First-principles data

crystal & space group & case & experimental value & method & remark & ΔH_f [eV per atom] \\
\hline
Al5 As2 N1 Sb2 & R3m & - & - & MS1 & - & -0.25 \\
Ca1 O6 Se1 Si1 & P312 & - & - & PBEsol & - & -2.08 \\
Ag1 Al5 Mn4 & P4/mmm & - & - & PBEsol & - & -0.22 \\
Fe5 Pd1 Pt6 & Immm & - & - & SevenNet-l3i5 (machine-learned potential) & - & -0.25 \\
Ag8 Au1 In3 & R3m & - & - & SG4 & - & 0.05 \\
HfGeN2O & I4mm & - & - & MS-B86bl & - & -1.06 \\
Sb2Te3 & I41md & - & Sb2Te3 (R-3m): formation enthalpy -56.49 kJ/mol, or -0.1171 eV/atom (273 K, metal solution calorimetry) & r2SCAN & doubtful: it relaxed to a cell whose proportions differ from the given one's by over 8% & 0.06 \\
Co2 Pt3 & R-3m & - & - & PBEsol & - & 0.01 \\
FeNi4Zn2Sn & P4/mmm & - & - & PBEsol & not the ground state & -0.14 \\
Cu3 S5 Sc3 Se1 & P31m & - & - & SOGGA & doubtful: it includes the strain energy of another functional's geometry & -1.25 \\
Fe2 Mo1 Pt3 & P4/mmm & - & - & OFR2 & doubtful: it includes the strain energy of another functional's geometry & -0.25 \\
Be1 Ca1 O2 & I-42d & - & - & HSE06 & - & -2.78 \\
AgIn5 & Cmmm & - & - & r2SCAN & - & 0.03 \\
S1 Se1 Si2 Y4 & R3m & - & - & r2SCAN & - & -1.43 \\
Ge3Si2C3 & P-6m2 & - & - & LDA & doubtful: it includes the strain energy of another functional's geometry & 1.28 \\
Cs2 F5 W1 & P4/mmm & - & - & LDA & doubtful: it includes the strain energy of another functional's geometry & -2.68 \\
Al3B3N4As2 & Amm2 & - & - & r²SCAN+D3(BJ) & - & -0.32 \\
Ge1 Sb2 Se6 Si1 & R-3 & R-3 site ordering, fraction of unlike pairs = 100% & - & rev-vdW-DF2 & - & -0.29 \\
Pd2Ni2GeTi & P4mm & - & - & r2SCAN & - & -0.36 \\
In1 Se3 Y1 & R3m & - & - & SG4 & doubtful: it includes the strain energy of another functional's geometry & -1.13 \\
Li1 O6 Ti1 Zr2 & I4/m & - & - & MS2 & doubtful: it includes the strain energy of another functional's geometry & -2.88 \\
Mn8 Sn1 & I4/mmm & - & - & r2SCAN & doubtful: it includes the strain energy of another functional's geometry & 0.54 \\
Ir6ZnAl5 & Cmmm & - & - & LDA & doubtful: it includes the strain energy of another functional's geometry & -0.88 \\
Rb3CrSe4 & I-43m & - & - & N12 & - & -0.74 \\
Ag1 La1 Pb1 S2 Se1 & Cmcm & - & - & PBEsol & - & -1.06 \\
Co5 Ni1 Pt4 & Pmmm & - & - & MACE-MPA-0 (machine-learned potential) & - & -0.07 \\
Mo1 Ti1 V2 & Fm-3m & - & - & HSE06 & - & 0.04 \\
Au2 Sn2 Te3 & Cmce & - & - & r2SCAN & doubtful: it includes the strain energy of another functional's geometry & -0.13 \\
Pt5 Sn2 & P4/mmm & - & - & HSE06 & - & -0.53 \\
SnSe2 & I4/mcm & - & SnSe2 (P-3m1): formation enthalpy -124.7 kJ/mol, or -0.4308 eV/atom (298 K) & r²SCAN+rVV10 & - & -0.23 \\
Fe2 Pt5 Zn1 & I4/mmm & - & - & r2SCAN & - & -0.37 \\
Mn1 O6 S1 Sr1 & P312 & - & - & HSE06 & - & -1.74 \\